First-principles data

Formula; System; Method; Remark; Result
Ge on Ga's site with added H near the interface of Al2O3 on cation-terminated In0.5Ga0.5As(001); 3.6 Å from interface 1 into the In₀.₅Ga₀.₅As, whose upper (001) face is cation-terminated and abuts Al₂O₃; HSE06; "one site in one model; one charge is only metastable; the passivant doesn't stay bonded at the defect; includes a wider rearrangement of the stack; this method missed its lab check"; "ε(+2/+1) − E_VBM, In₀.₅Ga₀.₅As 1.00 eV; ε(+2/0) − E_VBM, In₀.₅Ga₀.₅As 0.57 eV"
Ir(111), with a quarter layer of O in fcc hollows (2×2); "surface Ir atom (bonded to H and 9 Ir, and to Si of the adsorbate; 1.1 Å below the adsorbate-free surface's top heavy atom) beside reacted SiH3(NMe2) (split into C2H7NSi (on Ir and O), H (on Ir) and OH (with O from the slab, with no bond to the surface)), coverage 0.98 per nm²"; RPBE ΔSCF on r2SCAN+rVV10 geometries; "its lab check passed, but had no case like this; other products may be lower"; "binding energy of the Ir 4f7/2 photoemission line (zero at the Fermi level, calibrated using one measured line) 60.43 eV; binding energy offset of the iridium 4f7/2 photoemission peak from the substrate's own peak -0.38 eV"
amorphous In-Ga oxide (In:Ga = 1:5); "O atom (bonded to 1 In and 2 Ga; 3.20 Å from the defect) at interstitial H (charge -1; as a hydroxyl; nearest metals Ga at 2.6 Å, Ga at 2.7 Å, Ga at 2.8 Å, Ga at 2.9 Å and Ga at 3.0 Å)"; r2SCAN; "not checked against measurements; a learned potential made the glass; metals trap two of the electrons, and in HSE06 such forms are almost never as stable as charge +1; includes a lasting rearrangement of the glass; without the cell's charged background, about 0.2 eV higher per unit of positive charge; with the core hole its sign may differ"; "initial-state oxygen 1s core-electron binding energy minus its mean value in the film without defects 0.67 eV; initial-state oxygen 1s core-electron binding energy minus that of the same atom without the defect 0.30 eV"
gas-phase ligand-exchange reaction SiH(CH₃)₃ + GeH₄ → SiH₂(CH₃)₂ + GeH₃CH₃; -; ωB97M-V//ωB97X-D3(BJ); -; "quantum tunnelling correction factor at 100 °C from the Eckart model for the highest transition state 1.2; quantum tunnelling correction factor at 200 °C from the Eckart model for the highest transition state 1.1; quantum tunnelling correction factor at 300 °C from the Eckart model for the highest transition state 1.1; quantum tunnelling correction factor at 400 °C from the Eckart model for the highest transition state 1.1"
gallium zinc oxide (amorphous, 1 Ga per 2 Zn); "O atom (bonded to 2 Ga and 1 Zn; to 2 Ga and 2 Zn without the defect; 2.67 Å from the defect) at interstitial H (charge -1; as a hydroxyl; nearest metals Zn at 2.5 Å, Zn at 2.6 Å, Ga at 2.7 Å, Zn at 2.7 Å and Ga at 2.7 Å)"; r2SCAN; "not checked against measurements; a learned potential made the glass; metals trap two of the electrons, and in HSE06 such forms are almost never as stable as charge +1; includes a lasting rearrangement of the glass; without the cell's charged background, about 0.2 eV higher per unit of positive charge; with the core hole its sign may differ"; "initial-state oxygen 1s core-electron binding energy minus its mean value in the film without defects 0.33 eV; initial-state oxygen 1s core-electron binding energy minus that of the same atom without the defect -0.90 eV"
monoclinic HfO₂; oxygen-site bromine (Br_O), charge +2, spin 1/2, on the O site with 3 Hf at a mean 2.08 Å, about C1 symmetry, nucleus: O with 3 Hf at 2.09 to 2.16 Å, 4.42 Å from the atom with the most spin; HSE06; this charge is never the stable one; "¹⁷O isotropic hyperfine coupling constant -4.71 MHz; anisotropic part b of the ¹⁷O hyperfine interaction (A∥ = a_iso + 2b) -4.20 MHz; ¹⁷O quadrupolar coupling constant CQ -1.55 MHz; EFG asymmetry (Vxx − Vyy)/Vzz 0.51; net unpaired spin inside the atomic Voronoi polyhedron 0.024 electrons; local s-channel spin population (PAW-sphere projection) 0.001 electrons"
baddeleyite (ZrO₂); oxygen-site chlorine adjacent to zirconium-site aluminum (Cl_O–Al_Zr), charge -1, spin 1/2, on the O site with 3 Zr at a mean 2.09 Å, about C1 symmetry, nucleus: Zr with 7 O at 2.05 to 2.30 Å, 3.29 Å from the atom with the most spin; PBEsol on HSE06 geometries; -; net unpaired spin inside the atomic Voronoi polyhedron 0.050 electrons
indium zinc oxide (amorphous, 1 In per 1 Zn); "O atom (bonded to 2 In and 1 Zn; 3.59 Å from the defect) at an O vacancy holding one H (charge +1; as H on metal; the missing O was bonded to 1 In and 2 Zn; nearest metals Zn at 1.8 Å, In at 2.1 Å, Zn at 2.4 Å, Zn at 3.4 Å and Zn at 3.5 Å)"; r2SCAN; "such values missed their lab check; a learned potential made the glass; the structure isn't a minimum in HSE06"; "NQCC C_Q for ¹⁷O 3.74 MHz; electric-field-gradient (EFG) asymmetry η 0.68"
near-interface Al_In plus F in an a-HfO₂/a-In₂O₃ stack; a-In₂O₃ side of interface 1, d = 6.7 Å; HSE06; one site in one model; "total spin moment in charge state 0 1 μ_B; largest Hirshfeld-projected spin on any one atom, an O atom, charge state 0 0.66 μ_B"
OH-terminated α-cristobalite SiO₂(101), 4.9 single SiOH/nm²; "reaction O-Sb(OEt)2* + H → O-Sb(OEt)* + EtOH (ligand's removal by a hydrogen atom; following O-H* + Sb(OEt)3 → O-Sb(OEt)2* + EtOH; the grafted Sb is bonded to one O of the surface), in-plane supercell area 1.63 nm²"; ωB97M-V//r2SCAN+rVV10 with a CCSD(T) cluster correction; not checked against measurements; "E_ads before reaction (negative = bound) 0.00 eV; reaction energy with both reactants and products at infinite separation -0.75 eV; pre-desorption reaction energy, from separated reactants to adsorbed products -1.57 eV; energy of desorption of the gaseous product 0.82 eV"
bare Al(111) surface; "Cl atom (in Cl5Si2; bonded to Si, and to Al of the surface) of reacted Si2Cl6 (split into Cl5Si2 (on Al) and Cl (on Al)), surface concentration Γ = 0.91 nm⁻²"; PBEsol ΔSCF on r2SCAN+rVV10 geometries; "not checked against measurements; other products may be lower"; Cl 2p3/2 BE shift (after adding the work function of the surface without adsorbates, reference: Cl attached to Si in Si₂Cl₆ vapor) -2.91 eV
Si₂Ge≡Si• centre near the HfO₂/SiO₂/Si₀.₇₅Ge₀.₂₅(001) interface, Si₀.₇₅Ge₀.₂₅ pseudomorphically strained to Si; 0.4 Å into the Si0.75Ge0.25 from interface 1, the upper (001) face of Si0.75Ge0.25 against SiO2, total charge 0, reaction: Si-H + H2O → Si-OH + H2; r2SCAN; "one path at one site in one model; more than one step, with one saddle converged; not checked against measurements"; relative energy of the transition structure (zero: neutral passivated defect alone + gaseous H₂O) 1.31 eV